Computed values

SiH2I2 adsorbed on Si-terminated CoSi2(111) precovered with 2.7 Me-amd per nm², 1.49 nm² cell, Me-amd: N,N'-dimethylacetamidinate / r2SCAN+rVV10//rev-vdW-DF2 (remark: the same calculation in rev-vdW-DF2 missed its lab check on clean surfaces; the layer has a lower arrangement that the search missed) / adsorption energy (negative if bound): -0.71 eV
dicobalt hexacarbonyl tert-butylacetylene adsorbed on bare hexagonal La2O3(0001), coverage 0.83 per nm², intact / r2SCAN+rVV10 (remark: not checked against measurements) / adsorption energy (negative if bound): -1.71 eV
Ru(EtCp)2 adsorbed on GaN(0001), with NH2 on three in four of the top Ga atoms and NH3 on the rest, coverage 0.95 per nm², intact / rev-vdW-DF2//r2SCAN+rVV10 (remark: not checked against measurements; the slab has an unscreened polarization field) / adsorption energy (negative if bound): -0.69 eV
Si3H8 on Si-terminated tetragonal WSi2(112) with 6.4 preadsorbed Br atoms per nm², 1.24 nm² cell / optB88-vdW//rev-vdW-DF2 (remark: the same calculation in rev-vdW-DF2 missed its lab check on clean surfaces; the surface itself rearranges; the layer has a lower arrangement that the search missed) / adsorption energy (negative if bound): -0.61 eV / change in adsorption energy from the clean surface (positive if weaker): 0.03 eV